DFT results

## wurtzite AlN (P63mc), Ru on Al's site, charge -2, spin 3/2, about C3v symmetry, nucleus: N with 3 Al at 1.81 to 1.82 Å and 1 Ru at 2.21 Å, 2.21 Å from the atom with the most spin, mean of 3 alike
HSE06 results
N_p↑ − N_p↓ in the atom's PAW sphere: 0.038 electrons

## monoclinic HfO2 (P21/c), Mg on Hf's site next to Nb on Hf's site, charge 0, spin 1/2, about C1 symmetry, nucleus: O with 3 Hf at 2.03 to 2.16 Å, 2.88 Å from the atom with the most spin
HSE06 results
remark: this charge is never the stable one
N_p↑ − N_p↓ in the atom's PAW sphere: 0.025 electrons